| Formula | Space group | Case | Method | Result |
|---|---|---|---|---|
| PbN₃Cl | #11 | uniaxial [001] strain of +2.4%, laterally clamped | PBEsol | calculated band gap E$_{g}$ 2.77 eV |
| TiTa2Si2C5 | P3m1 | - | AM05 | mean atomic volume 12.3 Å3/atom |